DFT results

Mo/MoO2/Mo sandwich with bcc (110) leads and ~14 Å of melt-quenched MoO2, mean of 3 small-cell samples, bottom→top, close-packed rows parallel / r2SCAN + Landauer transport (remark: this method missed its lab check on sharp joins of pure metals; a learned potential made the glass) / RA: 51.2 fΩ m²
bare Al(111), surface Al atom (bonded to 2 Al, and to C, N and Si of the adsorbate; 2.1 Å above the adsorbate-free surface's top heavy atom) beside the adsorbed product of the step SiMe3* → SiMe2* + Me* (earlier: SiMe3(NMe2) dissociates at its bond to NMe2), coverage 0.91 per nm² / RPBE ΔSCF on r2SCAN+rVV10 geometries (remark: its lab check passed, but had no case like this; the product may have lower forms) / Al 2p3/2 BE (vs. EF, one-point calibration to experiment): 72.59 eV / Al 2p3/2 binding energy shift relative to the substrate peak: -0.06 eV
gas-phase reaction Si(CH3)3(OCH3) + Si(OOH)(OSiH3)3 → Si(CH3)3(OOSi(OSiH3)3) + CH3OH, second reactant: a molecular model of a hydroperoxide; surface modeled: silica / transition-state theory with Eckart tunneling on r2SCAN-D4//ωB97X-D3(BJ) (remark: not checked against measurements) / log10(k∞/cm³ molecule⁻¹ s⁻¹) at 100 °C: -28.9 / log10(k∞/cm³ molecule⁻¹ s⁻¹) at 200 °C: -26.6 / log10(k∞/cm³ molecule⁻¹ s⁻¹) at 300 °C: -25.1 / log10(k∞/cm³ molecule⁻¹ s⁻¹) at 400 °C: -23.9
boron monoarsenide (F-43m), Te replacing As at the coherent twin interface with (111) twin plane, ortho-twin, in the +1 charge state / r2SCAN (VASP) (remark: not checked against measurements; uncertain by about 0.005 eV from the potential step across the fault) / dopant segregation energy at the site closest to the fault plane, taken from the side of the polar fault with the lower dopant energy, negative values meaning segregation is favored: -0.034 eV
amorphous InGaZnO_x (In/Ga/Zn molar ratio 1/1/2), Zn atom (neighbours O at 1.88, 1.88 and 2.01 Å; nearest metal Zn at 2.91 Å; 1.94 Å from the defect) at an O vacancy (charge +2; the missing O was bonded to 1 Ga and 2 Zn; nearest metals Zn at 1.9 Å, Zn at 2.1 Å, Ga at 2.6 Å, Ga at 3.1 Å and Zn at 3.2 Å) / HSE06 on r2SCAN geometries (remark: such values missed their lab check; a learned potential made the glass) / nuclear quadrupole coupling constant C_Q of ⁶⁷Zn: 45.9 MHz / EFG asymmetry parameter η: 0.74
amorphous InGaZnO_x (In/Ga/Zn molar ratio 5/1/3), metal with a share of the trapped electrons at an O vacancy (charge 0) / r2SCAN ΔSCF (remark: not checked against measurements; a learned potential made the glass; some sites may ionize in a larger cell; some sites aren't minima in HSE06) / average In 3d binding energy shift for 16 sites occupied by In, with respect to the In average in the defect-free film: -0.27 eV / min. ΔBE(In 3d) (16 In sites, vs. mean In BE of the defect-free film): -0.69 eV / In 3d BE shift vs. the defect-free film's In mean (highest of 16 sites occupied by In): 0.15 eV / 1σ width of the In 3d core-level shift (CLS) distribution for the 16 sites where that species is In: 0.26 eV / mean In 3d core-level binding-energy shift over the 4 sites bonded to 3 O (relative to the In mean in the defect-free film): -0.10 eV / mean In 3d core-level binding-energy shift over the 6 sites bonded to 4 O (relative to the In mean in the defect-free film): -0.28 eV
β-Si3N4 (0001) with surface densities of 6.0 nm⁻² for NH2 and 6.0 nm⁻² for NH, Cl atom (in Cl4H2NSi2; bonded to Si; Cl-Si 2.05 Å; one of 3 alike) of the adsorbed product of the step N-Si(SiCl3)Cl2* + NH3 → N-Si(SiCl3)Cl(NH2)* + HCl (earlier: Si2Cl6 binds at N-H and loses Cl as HCl; SiCl3 = trichlorosilyl), 0.67 nm⁻² coverage / r2SCAN on r2SCAN+rVV10 geometries (remark: the product may have lower forms) / ground-state q_Bader(Cl): -0.75 e / Bader charge of Cl with the core hole (hole charge included): 0.00 e / screening electrons gained by the adsorbate with the core hole (Bader count, which overstates charge transfer): 0.09 / full span of initial-state Cl 2p3/2 XPS shifts within the set of like atoms (highest − lowest): 0.16 eV
wurtzite Al0.67Sc0.33N(0001) capacitor with short-circuited Mo(110) electrodes, 8 cation planes thick, ordered alloy with zigzag chains of the rarer cation, bcc Mo strained to fit the film, abrupt single-domain model, with 2/3 N added for each outermost cation at its top interface, polarized toward the top interface / RPBE on r2SCAN+rVV10 geometries (remark: the same calculation in HSE06 missed its lab check) / electron injection barrier at the electrode from which the polarization points away: 0.92 eV / electron Schottky barrier height with polarization pointing toward the interface: 1.46 eV / EF − EV at the interface that the polarisation points away from: 2.10 eV / hole SBH at the interface on the head side of the polarization vector: 1.56 eV
amorphous SiO2 film surface with an areal OH density of 4.1/nm², MoO2Cl2 adsorbed on a full inhibitor layer of butyl(dimethylamino)dimethylsilane (bound by SiMe2(nBu)(NMe2) + H* → SiC6H15* + C2H7N; 2.1 per nm²), cell footprint 1.45 nm² / transition-state theory on optB88-vdW//r2SCAN+rVV10 (remark: not checked against measurements; one patch of a glass that a learned potential made; the slab has a lower form; with estimated vibrations) / base-10 logarithm of the rate constant for desorption of the intact molecule in s⁻¹ at 250 °C: 11.3 / base-10 logarithm of the rate constant for desorption of the intact molecule in s⁻¹ at 400 °C: 12.5 / base-10 logarithm of the rate constant for desorption of the intact molecule in s⁻¹ at 550 °C: 13.2
gaseous W(CO)5(thf), thf: tetrahydrofuran / PBE0-D3(BJ) / shortest W-C distance, centre to ligand: 1.960 Å / maximum W-C distance between the central atom and its ligands: 2.036 Å / d(W-O), centre to ligand: 2.266 Å / intrinsic atomic orbital partial charge on the central tungsten: 0.26 e / QTAIM charge on the central W: 1.57 e
zincblende SiGe, germanium vacancy (V_Ge), an ordered alloy, charge -2, spin 1, about D2d symmetry, nucleus: Ge with 4 Si at 2.40 to 2.43 Å, 2.43 Å from the atom with the most spin, mean of 8 alike / PBEsol on HSE06 geometries (remark: a lower, rearranged state exists; the state is in doubt) / Voronoi atomic spin population ρ: 0.023 electrons
gas-phase dissociation ZnCl(NEt2)⁺ → ZnCl⁺ + NEt2 / ωB97M-V//ωB97X-D3(BJ) (remark: not checked against measurements) / 0 K dissociation energy: 4.15 eV
gaseous HfCp, name: (cyclopentadienyl)hafnium / binary-encounter-Bethe (BEB) theory on Hartree-Fock orbitals with an ωB97M-V threshold (remark: not checked against measurements; its ionization threshold is unsure; Hartree-Fock's electronic state may differ from DFT's) / total electron ionization cross section at 50 eV: 16.5 Å² / total electron ionization cross section at 70 eV: 16.6 Å² / total electron ionization cross section at 100 eV: 15.7 Å² / total electron ionization cross section at 200 eV: 12.0 Å² / total electron ionization cross section at 500 eV: 6.91 Å² / total electron ionization cross section at 1000 eV: 4.16 Å²
2H-WS2 (P63/mmc), interstitial N / r2SCAN+rVV10 with HSE06 band edges (remark: a lower state may be missing; such peaks were too low in GaN) / PL peak position for radiative electron capture by the 0 charge state: 0.78 eV
the reaction SiCl3N(CH3)2* → N(CH3)2* + SiCl3* on Si-terminated hexagonal MoSi2(10-11) / r2SCAN+rVV10//rev-vdW-DF2 (remark: not checked against measurements) / reaction energy with each species adsorbed separately: -0.54 eV
bare TiN(100), reaction SiPh(OMe)3 → C9H13O3Si* + H* (by C-H scission, with the H going to the surface's N; SiPh(OMe)3 = trimethoxy(phenyl)silane), 1.16 nm² cell / rev-vdW-DF2//r2SCAN+rVV10 (remark: r2SCAN+rVV10 missed its lab check on barriers) / saddle-point energy relative to the isolated reactants: -0.68 eV
Ti-doped t-HfO2 (P42/nmc, 6.25% Ti on cation sites), no applied stress, one SQS realization with cell contents Hf30Ti2O64 / r²SCAN (remark: the same calculation in r2SCAN+rVV10 missed its lab check) / total energy relative to the ferroelectric orthorhombic phase (Pca21): 59.0 meV per formula unit
reactant complex of the gas-phase oxidative addition Ir(acac)(CO) + CH3CH2I → Ir(C2H5)(acac)I(CO), singlet; acac: acetylacetonate / r2SCAN-D4//ωB97X-D3(BJ) (remark: not checked against measurements) / enthalpy relative to the separated reactants at 298 K: -150.1 kJ/mol
decomposition of surface-bound Al(CH3)3Cl to surface-bound Al(CH3)3 and chlorine adatom on Rh(111) / harmonic transition-state theory on rev-vdW-DF2 (remark: this method missed its lab check on barriers; an earlier saddle may be higher; the saddle is mainly another motion than the bond's breaking; further bonds break past the saddle) / log10 of the reverse rate constant in s⁻¹ at 300 °C, per site at unit coverages: -1.0
CHC* + O* → C2* + OH* step on the (0001) surface of Co / harmonic transition-state theory on RPBE//rev-vdW-DF2 / common logarithm of the rate constant of the forward reaction in s⁻¹ per site, at 200 °C and unit coverages: -1.7 / common logarithm of the rate constant of the forward reaction in s⁻¹ per site, at 300 °C and unit coverages: 0.9 / common logarithm of the rate constant of the forward reaction in s⁻¹ per site, at 400 °C and unit coverages: 2.8 / log10 of the reverse rate constant in s⁻¹ at 300 °C, per site at unit coverages: 7.4
Ti2N (P42/mnm), Au on Ti's site / r²SCAN / μ(Au): 0.0 μ_B / relaxation volume: 5.4 Å³ / shortest Au-N interatomic distance: 2.23 Å / shortest Au-Ti interatomic distance: 2.67 Å
beryllium monoxide (P63mc), γ-line for a rigid shift of 1/3[1-100] on the (0001) plane, glide-set plane, compressed 3% along the slip-plane normal, with the work term of that constant normal stress included in the energy / PBEsol on r2SCAN geometries (remark: not checked against measurements) / unstable stacking-fault energy, relaxed only along the normal: 1916 mJ/m² / generalized stacking fault energy (GSFE) at the end of the slip path, relaxed only normal to the fault plane: 94.1 mJ/m²
5-coordinated surface site of GaF3 (01-12), reaction Ga(Me2amd)2* + F* → Ga vacancy + GaF(Me2amd)2(g) (Me2amd = N,N'-dimethylacetamidinate) at a top Ga atom (originally bonded to 5 F), simulation cell with a 2.01 nm² cross-section parallel to the surface / HSE06-D3(BJ)//r2SCAN+rVV10 (remark: not checked against measurements; a state may be metastable) / energy cost of releasing the etch product from the surface into the gas phase: 4.30 eV
reaction ScCp2Cl* + H* → ScCpCl* + CpH* on Sc/Si-terminated ScSi(010) (axes c < a < b) / rev-vdW-DF2 (remark: the saddle is only one stage's, and another may be higher; DFT didn't follow the whole path) / d(Sc–C) at the transition state for the bond being cleaved: 2.48 Å / C-H separation at the saddle point for the nascent bond: 1.44 Å / magnitude of the imaginary vibrational wavenumber at the saddle point, slab kept rigid: 815 cm⁻¹ / net Bader charge of the adsorbate at the transition state: -1.13 e / zero-point energy correction to the forward activation energy: -0.04 eV
aqueous half-reaction [MoO2F2(H2O)2] + H⁺ + e⁻ ⇌ [MoOF2(OH)(H2O)2] / ωB97M-V/SMD//B3LYP-D4 with 12 explicit outer waters (remark: the method's mean absolute error on like measurements is 0.19 V) / standard redox potential (vs. SHE): 0.45 V
gaseous SnH2(CO), name: carbonyldihydridotin / r2SCAN-D4//ωB97X-D3(BJ) (remark: not checked against measurements) / VIE: 8.59 eV / adiabatic ionization energy: 8.17 eV / adiabatic electron affinity: 1.00 eV / anion vertical detachment energy: 1.43 eV
BiSnK2 (Pbcm), r2SCAN-relaxed structure, c < a < b / LAK (remark: without dispersion, so weakly bound layers or chains may lie too far apart) / resistivity–mean free path product for transport along a, constant-λ approximation: 487 ×10⁻¹⁶ Ω m² / ρλ along the b axis at constant λ: 312 ×10⁻¹⁶ Ω m² / ρ₀λ product along c (constant mean free path approximation): 30.7 ×10⁻¹⁶ Ω m² / resistivity-mean free path product ρλ in the constant-λ approximation (from the orientationally averaged conductivity): 79.3 ×10⁻¹⁶ Ω m²
reaction [ZnF(H2O)5]⁺ (octahedral, singlet) → [ZnF(H2O)4]⁺ (trigonal bipyramidal, singlet) in water, stoichiometry completed with H₂O(l) / ωB97M-V/SMD//B3LYP-D4 with no outer waters (remark: not checked against measurements) / standard Gibbs energy change (ΔG°, 25 °C): 4.3 kJ/mol
the aqueous cleavage of the Si-Ge bond of Si(GeH3)(OH)2-GeH3 (a cluster model of SiGe) by OH⁻ with N(CH3)4⁺, 3 further explicit waters, etchant at 1 mol/L, its parts already together, associative path / ωB97M-V/SMD//B3LYP-D4 (remark: this method missed its lab check) / electronic energy change from the isolated reactants to the product complex: -178.7 kJ/mol
wurtzite GaN (P63mc), Pb on Ga's site, net spin 0 μB at charge +1 and 1 μB at charge 0 / HSE (remark: such energies were too low in their lab check) / vertical optical transition energy for electron ionization at q = 0: 1.20 eV / vertical PL energy, valence band hole captured by the defect at q = 0: 2.01 eV
hexagonal lanthanum sesquioxide (P-3m1), substitutional tin on the lanthanum site (Sn_La), chemical potentials referenced to the elemental phases / rev-vdW-DF2 with HSE06 band edges (remark: not checked against measurements) / defect formation energy E^f for a mid-gap Fermi level: 5.72 eV / most stable charge state with the Fermi level at midgap: 1 e
noncentrosymmetric orthorhombic Pca2₁ polymorph of ZrO2, (011)-oriented film, +3% biaxial strain / r2SCAN+rVV10 (remark: not checked against measurements) / cell length a: 5.429 Å / lattice parameter b: 5.074 Å / unit-cell edge c: 5.114 Å